r2SCAN meta-GGA predicts that the (110) surface of NiCu3 [Pmmm] (8.3 Å film) (remark: doubtful: it includes the strain energy of another functional's geometry) has a surface energy of 1.71 J/m².
DFT (PBEsol) gives neutral V_S (site 2 of 2) in Pb3Sn3S3Te2Se [Cm, No. 8] (36-site supercell) a calculated gap between filled and empty levels of 0.000 eV.